{"formula": "(001)-oriented anatase TiO2 after surface hydroxylation (4.7 × 10¹⁴ terminal OH groups/cm²)", "case": "N atom (bonded to 3 Si, and to Ti of the surface) of intact adsorbed trisilylamine, coverage 0.78 per nm²", "xc": "r2SCAN ΔSCF on r2SCAN+rVV10 geometries", "remark": "not checked against measurements; the real surface's full reconstruction is left out", "core-level N 1s binding-energy shift (relative to N bonded to 3 Si in gaseous SiH3(NSi2H6)) [eV]": -0.76, "initial-state part of the N 1s shift (relative to N bonded to 3 Si in gaseous SiH3(NSi2H6)) [eV]": 0.91, "final-state (screening) part of the N 1s shift (relative to N bonded to 3 Si in gaseous SiH3(NSi2H6)) [eV]": -1.67}
{"formula": "SiI3CH2CHCH2 adsorbed on Co/Si-terminated CoSi2(110)", "xc": "RPBE//rev-vdW-DF2", "remark": "the same calculation in rev-vdW-DF2 missed its lab check", "adsorption energy (negative if bound) [eV]": 0.01, "formation energy (against CH4(g), SiH4(g), HI(g) and H2(g)) [eV]": 1.49}
{"formula": "amorphous Ga2O3", "case": "H atom (neighbours Ga at 1.53 Å (which has 3 O); nearest O at 2.23 and 2.66 Å) at interstitial H (charge -1; as H on metal; nearest metals Ga at 1.5 Å, Ga at 2.6 Å, Ga at 2.6 Å, Ga at 2.7 Å and Ga at 3.4 Å)", "xc": "HSE06 on r2SCAN geometries", "remark": "such values missed their lab check, which had only other elements; a learned potential made the glass; usually not the lowest form at this charge", "quadrupole coupling C_Q of ²H [MHz]": 0.085, "field-gradient asymmetry η": 0.02}
{"formula": "a-SiBCN (8 at.% H, Si28B24N54C8H10 supercell)", "case": "reaction Si-N + CH3OH → Si-OCH3 + H-N of one molecule with one Si-N bond, at one 1.79 Å bond picked as typical, with the attacked Si bonded to 4 N, and the leaving N to 3 Si at angles of 114° and 132° to the bond", "xc": "PBE0-D3(BJ) on r2SCAN+rVV10 geometries", "remark": "the same calculation in r2SCAN+rVV10 missed its lab check on reaction energies; the glass is a bond-switching model; other bonds change too; this glass's gap and easiest reactions may be those of defects; the attacked bond doesn't fully break", "reaction energy (from the free gas and the empty glass, negative if favourable) [eV]": 1.54}
{"formula": "bare a-Al2O3", "case": "etch step CCl4(g) → CCl3 (near the surface, with no covalent bond to it) + Cl (on 1 Al), with the surface's Al-O formed, where the CCl3 is held as a cation (CCl4 breaking its C-Cl bond), 1.11 nm² cell", "xc": "rev-vdW-DF2//r2SCAN+rVV10", "remark": "not checked against measurements; one patch of a glass that a learned potential made", "activation barrier (from the adsorbed state) [eV]": 0.26, "transition-state energy (relative to the separated reactants) [eV]": -0.38, "reverse barrier [eV]": 0.11, "overall barrier (largest rise from any state to a later one) [eV]": 0.26}
{"formula": "reaction MoH2Cp2* → MoHCp2* + H* on Mo(321)", "xc": "r2SCAN+rVV10//rev-vdW-DF2", "remark": "the same calculation in rev-vdW-DF2 missed its lab check; an adsorbate's ring lies on the surface, and has nearly left its metal; the barrier may be too low, as DFT didn't follow the whole path; it probably has a faster way to split", "activation barrier from the adsorbed reactant [eV]": 0.06}
{"formula": "wurtzite aluminum nitride", "case": "Y_Al-V_N pair, charge 0, spin 1/2, about Cs symmetry, nucleus: Al with 3 N at 1.87 to 1.92 Å, 2.93 Å from the atom with the most spin", "xc": "HSE", "remark": "the isotropic part lacks core polarization", "principal ²⁷Al hyperfine value (smallest in size) [MHz]": 247, "principal ²⁷Al hyperfine value (middle in size) [MHz]": 249, "principal ²⁷Al hyperfine value (largest in size) [MHz]": 321}
{"formula": "amorphous multicomponent oxide with In, Ga and Zn cations in a mole ratio of 1:3:2", "case": "O atom (bonded to 1 Ga and 2 Zn; to 1 Ga and 3 Zn without the defect; 2.63 Å from the defect) at an O vacancy holding two H (charge +2; as one H on metal and a hydroxyl; the missing O was bonded to 1 Ga and 3 Zn; nearest metals Zn at 1.8 Å, Zn at 1.9 Å, Ga at 2.2 Å, Zn at 2.9 Å and Ga at 3.3 Å)", "xc": "r²SCAN", "remark": "such values missed their lab check; a learned potential made the glass", "quadrupole coupling C_Q of ¹⁷O [MHz]": 4.76, "field-gradient asymmetry η": 0.20}
{"formula": "Si at the coincidence interface of Rh(111) with O-terminated α-quartz SiO2(0001)", "case": "one solute atom per 0.81 nm², matched at 13:4 surface cells, rotated by 13.9°, SiO2 strained by -1.5% and -1.5%", "xc": "RPBE", "remark": "not checked against measurements; an idealized interface, with no sites tried inside the SiO2; may depend strongly on the coverage", "segregation energy from a substitutional site in bulk Rh (negative if bound) (most stable site) [eV]": -3.13}
{"formula": "amorphous gallium-zinc oxide (1:5 Ga:Zn)", "case": "Zn atom (bonded to 4 O; 3.33 Å from the defect) at an O vacancy (charge +2; the missing O was bonded to 4 Zn; nearest metals Zn at 1.9 Å, Zn at 2.0 Å, Zn at 2.3 Å, Zn at 2.4 Å and Ga at 2.9 Å)", "xc": "r²SCAN", "remark": "such values missed their lab check; a learned potential made the glass; the sign means little, as η is near 1", "quadrupole coupling C_Q of ⁶⁷Zn [MHz]": -16.7, "field-gradient asymmetry η": 0.97}
{"formula": "N on O's site with added F near the interface of amorphous SiO2 on amorphous InGaZnO4 (model 2)", "case": "3.5 Å into the amorphous InGaZnO4 from interface 1", "xc": "HSE", "remark": "one site in one model; a metastable level; the glass itself may hold the carrier; includes a wider rearrangement of the stack; its depth differs with its charge; this method missed its lab check", "transition level above valence band of amorphous InGaZnO4 (0/-1) [eV]": 2.26}
{"formula": "reaction Ru(CH2CHCHCH2)(PhEt)* → Ru(CH2CHCCH2)(PhEt)* + H* on Ru(10-15) precovered with 11.8 H per nm²", "case": "1.69 nm² cell, PhEt: ethylbenzene", "xc": "r2SCAN+rVV10//rev-vdW-DF2", "remark": "the same calculation in rev-vdW-DF2 missed its lab check on clean surfaces' barriers", "energy of the transition state relative to the gas-phase reactant [eV]": -2.69}
{"formula": "monoclinic ZrO2", "sg": "P21/c", "case": "Ni on Zr's site, net spin 1 μB at charge +1 and 2 μB at charge 0", "xc": "DD-r2SCAN", "remark": "the same atoms are lower as another defect; the host itself traps this carrier about as well", "transition level above valence band (+1/0) [eV]": 0.87, "transition level below conduction band (+1/0) [eV]": 5.14}
{"formula": "cuprite cuprous oxide", "case": "Cl_O, net spin 1 μB at charge 0 and 0 μB at charge -1, in a metastable form at charge -1", "xc": "HISS", "remark": "it has rearranged away from the named sites; one charge is never the lowest (negative U); such values missed their lab check", "relaxation energy (charge 0, from the geometry of charge -1) [eV]": 0.35, "Huang Rhys factor (charge 0, from the geometry of charge -1)": 25, "effective phonon energy (charge 0, along the 0/-1 configuration coordinate) [meV]": 13, "relaxation energy (charge -1, from the geometry of charge 0) [eV]": 0.35, "Huang Rhys factor (charge -1, from the geometry of charge 0)": 27, "effective phonon energy (charge -1, along the 0/-1 configuration coordinate) [meV]": 12}
{"formula": "one Li atom on free-standing pristine monolayer 1H-WSe2, at 2% biaxial tension", "xc": "HSE06+rVV10 on r2SCAN+rVV10 geometries", "remark": "not checked against measurements", "barrier to pass through the sheet from where it lands [eV]": 2.50}
{"formula": "bare Ir(111)", "case": "band of the bend of IrH bonded to 9 Ir and Si (one mode per cell) at the reacting site after the step SiH2Cl* → SiH2* + Cl* (earlier: SiH2Cl2 dissociates at its bond to Cl), 1.0 nm² cell", "xc": "GGA-PBEsol", "remark": "such values missed their lab check in r2SCAN+rVV10; one H had left the Si atom beforehand, which the equation doesn't show; the product may have lower forms", "harmonic wavenumber [cm-1]": 346}
{"formula": "orthorhombic PtSi (platinum silicide)", "sg": "Pnma, No. 62", "case": "free-standing 1.79 nm thick (001) film, 24 atomic layers, both faces Si-terminated and cut 0.66 Å above the next Pt layer", "xc": "PBEsol + non-self-consistent spin-orbit coupling on rescaled r2SCAN geometries", "density of states at the Fermi level [states/(eV atom)]": 0.253}
{"formula": "Ga_i point defect near the interface of a-HfO2 on a-InGaZn4O7", "case": "0.1 Å into the amorphous HfO2 from interface 2, bonded to 5 O at charge +3, bonded to 5 O at charge +1", "xc": "HISS", "remark": "one site in one model; the same calculation in HSE06 missed its lab check", "effective correlation energy U (charge +2) [eV]": -1.99}
{"formula": "Ti2AlC", "sg": "P63/mmc", "case": "F migration by the interstitial mechanism, in the fastest direction, within the (001) plane", "xc": "RPBE + harmonic transition-state theory on rescaled r2SCAN geometries and vibrations", "remark": "not checked against measurements; one saddle of the network is mostly a move of host atoms, with an assumed prefactor", "log10 of the diffusivity in m²/s (100 °C)": -18.0, "log10 of the diffusivity in m²/s (400 °C)": -12.8, "log10 of the diffusivity in m²/s (800 °C)": -10.3, "activation energy of diffusion (Arrhenius slope at 400 °C) [eV]": 0.87, "log10 of the diffusion prefactor D0 in m²/s (400 °C)": -6.3}
{"formula": "OH-terminated α-cristobalite SiO2(101) with 4.9 single Si-OH groups per nm²", "case": "band of the bend of HfH bonded to two Cl and two O (mixed with the motion of the slab's own bonds; Si-O stretch of OH bonded to Hf and Si; one mode per cell) at the reacting site after the step O-HfCl3* + H2 → O-HfHCl2* + HCl (earlier: HfCl4 binds at O-H and loses Cl as HCl), 1.6 nm² cell", "xc": "rev-vdW-DF2", "remark": "such values missed their lab check in r2SCAN+rVV10; the product may have lower forms; less sure, as it couples to atoms that were held", "harmonic wavenumber [cm-1]": 727}
{"formula": "tetragonal ordered Ga0.5Al0.5Sb", "sg": "P-4m2, No. 115", "case": "Ir_Al, an ordered alloy", "xc": "DD-RSH-CAM", "distance from the Ir atom to its nearest neighbour, Sb (charge -2) [Å]": 2.54, "displacement of the Ir atom from the lattice site (charge -2) [Å]": 0.18}
{"formula": "reaction Ti(CH3CH(CH3)O)4* → Ti(CH3CH(CH3)O)3* + CH3CH(CH3)O* on Si-terminated C54-TiSi2(111) precovered with 3.3 N(CH3)2 per nm²", "case": "1.82 nm² cell", "xc": "RPBE//rev-vdW-DF2", "remark": "only an estimate, as no saddle converged; the reactant is unbound in this method, so this means little", "activation barrier from the adsorbed reactant [eV]": 2.57}
{"formula": "zincblende boron nitride", "case": "C_N-O_N pair, charge +1, C1 but nearly Cs symmetry, atom: the defect's C, with 4 B as neighbours", "xc": "r²SCAN", "single-atom (Einstein) wavenumber (stiffest axis, with all other atoms held) [cm-1]": 993, "single-atom (Einstein) wavenumber (middle axis, with all other atoms held) [cm-1]": 883, "single-atom (Einstein) wavenumber (softest axis, with all other atoms held) [cm-1]": 761, "single-atom (Einstein) wavenumber (stiffest axis, with all other atoms held, 96-site cell, one k-point) [cm-1]": 978}
{"formula": "3C-SiC", "sg": "F-43m", "case": "Au on Si's site, 3C polytype, charge -1, spin 1, about C3v symmetry, nucleus: Si with 4 C at 1.83 to 1.89 Å, 3.16 Å from the atom with the most spin, mean of 3 alike", "xc": "r2SCAN on HSE06 geometries", "remark": "the ground state is unsure", "net spin on the atom (in its Voronoi cell) [electrons]": 0.001}
{"formula": "the reaction CH3CH(CH3)OH* → CH3C(CH3)OH* + H* on Rh(111) precovered with 1.9 (Cp) per nm²", "case": "1.57 nm² cell", "xc": "harmonic transition-state theory on rev-vdW-DF2", "remark": "this method missed its lab check on clean surfaces' barriers; any barrier to entering the layer is left out; may be too fast, as any rise to the separated fragments isn't counted", "log10 of the reaction probability per collision from the gas (300 °C, if the layer doesn't block it)": -3.3}
{"formula": "substitutional Mn on the Al site of the Σ9(221)[1-10] symmetric tilt grain boundary in CsCl-type NiAl", "case": "1.35 solute atoms per nm²", "xc": "r2SCAN + Landauer transport", "remark": "this method missed its lab check on pure metals' clean boundaries; a lower structure may exist; what a magnetic solute adds depends strongly on the functional; may not be converged", "specific resistance added to the clean boundary's [fΩ m²]": 0.030, "specific resistance [fΩ m²]": 1.14, "mean electron reflection probability [%]": 54.8, "Landauer conductance per area [×10¹⁵ S/m²]": 0.4797}
{"formula": "exchange reaction Sn(C2H5)Cl3(g) + Zn(C2H5)2(g) → Sn(C2H5)2Cl2(g) + Zn(C2H5)Cl(g)", "xc": "transition-state theory with Eckart tunneling on PBE0-D3(BJ)//ωB97X-D3(BJ)", "remark": "not checked against measurements", "log10 of the rate constant in cm³ molecule⁻¹ s⁻¹ (100 °C, high-pressure limit)": -19.5, "log10 of the rate constant in cm³ molecule⁻¹ s⁻¹ (200 °C, high-pressure limit)": -18.8, "log10 of the rate constant in cm³ molecule⁻¹ s⁻¹ (300 °C, high-pressure limit)": -18.4, "log10 of the rate constant in cm³ molecule⁻¹ s⁻¹ (400 °C, high-pressure limit)": -18.1}
{"formula": "fluorine-terminated m-HfO2(-111) with a F surface density of 18.3 nm⁻²", "case": "ligand transfer F* + TiCl4 → Cl* + TiFCl3, which hands Cl to a top Hf atom (originally bonded to 5 F and 3 O; already with 2 Cl in place of as many F; already 2.8 Å from its original site), 1.31 nm² cell", "xc": "transition-state theory on ωB97M-V//r2SCAN+rVV10", "remark": "r2SCAN+rVV10 missed its lab check on barriers; a higher saddle may lie on the way; a lower path may exist; the barrier may be largely the molecule's release from another site; the starting surface has a lower form; the surface is metastable, as it has a lower form", "log10 of the rate of crossing the barrier in s⁻¹ (from the gas at 1 Torr, per free site, 250 °C)": -4.0, "log10 of the rate of crossing the barrier in s⁻¹ (from the gas at 1 Torr, per free site, 350 °C)": -3.4}
{"formula": "cassiterite (tin dioxide)", "case": "Y_Sn, net spin 1 μB at charge 0 and 0 μB at charge -1", "xc": "DD-r2SCAN", "remark": "from an extrapolated curve; such values missed their lab check", "relaxation energy (charge 0, from the geometry of charge -1) [eV]": 1.21, "Huang Rhys factor (charge 0, from the geometry of charge -1)": 39}
{"formula": "a Si vacancy near the interface of SiO2 on Si(111)", "case": "4.0 Å into the Si from interface 1, at a site bonded to 4 Si", "xc": "HISS", "remark": "one site in one model; shallow levels aren't counted; a nearby site is lower; a lower state of another sort isn't counted", "stable charge with the Fermi level at the VBM of Si [e]": 1, "stable charge with the Fermi level at the CBM of Si [e]": -1}
{"formula": "amorphous multicomponent oxide with In, Ga and Zn cations in a mole ratio of 2:1:1", "case": "In atom (bonded to 6 O; 3.36 Å from the defect) at an O vacancy holding one H (charge -1; as H on metal; the missing O was bonded to 2 In and 1 Ga; nearest metals In at 2.0 Å, In at 2.1 Å, Ga at 2.1 Å, Zn at 2.7 Å and Zn at 3.2 Å)", "xc": "LAK on r2SCAN geometries", "remark": "such values missed their lab check, which had only other elements; a learned potential made the glass; it may ionize in a larger cell; metals trap two of the electrons, and in HSE06 such forms are almost never as stable as charge +1", "quadrupole coupling C_Q of ¹¹⁵In [MHz]": -258}
{"formula": "cubic Y2O3", "sg": "Ia-3", "case": "N on O's site, net spin 1 μB at charge 0 and 0 μB at charge -1", "xc": "HISS", "remark": "such barriers missed their lab check, and real ones can be far lower", "classical capture barrier from the configuration-coordinate curves (electron capture at charge 0) [eV]": 0.97, "Marcus capture barrier (electron capture at charge 0) [eV]": 0.94}